Calculated properties

r²SCAN run on low-density amorphous structure of InGaZnO₄ at 5.53 grams per cubic centimetre, O atom (bonded to 2 In, 1 Ga and 1 Zn at 1.91 to 2.31 Å), no defects, quench #5 (remark: such values missed their lab check; a learned potential made the glass) finished: quadrupole coupling C_Q of ¹⁷O = 1.83 MHz, field-gradient asymmetry η = 0.74